Crystal; Theory; Remark; Result
SiI3OC(CH3)(CHC(CH3)(O))* → SiI2OC(CH3)(CHC(CH3)(O))* + I* on the Si-terminated PtSi(011) surface (b < a < c); harmonic transition-state theory on r²SCAN+rVV10//rev-vdW-DF2; "the same calculation in rev-vdW-DF2 missed its lab check on barriers; the barrier may be too low, as DFT didn't follow the whole path"; "log10 of the backward rate constant in s⁻¹ (300 °C, per site at unit coverages) -3.0; log10 of the reaction probability per collision from the gas (300 °C) 0.0"
the reaction cyclo[CCCHCHCH]* → CHCHCHCC* on Al-terminated θ-CuAl2(001); harmonic transition-state theory on r²SCAN+rVV10//rev-vdW-DF2; the same calculation in rev-vdW-DF2 missed its lab check on barriers; log10 of the backward rate constant in s⁻¹ (300 °C) 4.0
RuO(CH2CHCHCH2)* → Ru(CH2CHCHCH2)* + O* on Ru(10-15); harmonic transition-state theory on r²SCAN+rVV10//rev-vdW-DF2; the same calculation in rev-vdW-DF2 missed its lab check on barriers; log10 of the backward rate constant in s⁻¹ (300 °C, per site at unit coverages) 5.6
the reaction Ti(CH3CH(CH3)O)2* → Ti(CH3CH(CH3)O)* + CH3CH(CH3)O* on Si-terminated C49-TiSi2(021) (axes a < c < b); harmonic transition-state theory on rev-vdW-DF2; this method missed its lab check on barriers; log10 of the backward rate constant in s⁻¹ (300 °C, per site at unit coverages) 6.1